Simulation summary

At the r²SCAN level, monoclinic AuCuPt2 [C2/m, no. 12] shows a CIE L* of 84, a CIELAB a* of 0.00, a colour coordinate b* of 5 and a C* (CIELAB color) of 5.

At the r2SCAN+rVV10 level, triclinic C12H10CuIN6 [P-1, no. 2] shows a Cu-site V_zz of 4.36 ×10²¹ V/m², a copper electric field gradient (EFG) asymmetry parameter of 0.26, a magnitude of C_Q(Cu) of 23.2 MHz, a highest pure quadrupole resonance frequency of copper of 11.7 MHz, an I-site V_zz of 29.7 ×10²¹ V/m² and an iodine electric field gradient (EFG) asymmetry parameter of 0.47.